{"compound": "α-Al2O3", "space_group": "R-3c", "system": "C on Al's site next to interstitial O, charge -1, atom: Al with 6 O at 1.82 to 2.20 Å, 3.2 Å from the defect", "method": "PBEsol ΔSCF on r2SCAN geometries", "remark": "such values missed their lab check, which had only other elements", "Al 2p XPS chemical shift relative to the defect-free host [eV]": 0.10}
{"compound": "wurtzite aluminium nitride", "space_group": "P6_3mc", "system": "C–vacancy defect pair (C_N–V_N), charge 0, atom: Al with 1 C at 1.86 Å and 2 N at 1.87 Å, 1.9 Å from the defect", "method": "r2SCAN ΔSCF", "remark": "such values missed their lab check, which had only other elements", "Al 2p XPS chemical shift relative to the defect-free host [eV]": -0.48, "Al 2p initial-state CLS vs. defect-free bulk [eV]": -0.12, "final-state relaxation contribution to the Al 2p BE shift from the perfect-lattice value [eV]": -0.36}
{"compound": "Al2O3 on the As-terminated (001) face of In0.5Ga0.5As", "system": "Al atom (bonded to 4 O at 1.82 to 2.01 Å and 1 As at 2.50 Å; 1.3 Å into the amorphous Al2O3 from the interface) in a stack", "method": "HSE06 ΔSCF", "remark": "atoms' shifts narrowly missed their lab check; one small model of the interface; the alloy is an ordered stand-in; the frozen core made Al's shifts 12% off in test molecules", "ΔBE(Al 2p) vs. the amorphous Al2O3 interior mean [eV]": -0.64}
{"compound": "a-Al2O3 on a-InGaZn4O7", "system": "Al atom (bonded to 6 O at 1.81 to 2.02 Å; 2.1 Å into the amorphous Al2O3 from the interface) in a stack", "method": "HSE06 ΔSCF", "remark": "atoms' shifts narrowly missed their lab check; one small model of the interface; the frozen core made Al's shifts 12% off in test molecules", "ΔBE(Al 2p) vs. the amorphous Al2O3 interior mean [eV]": -0.45}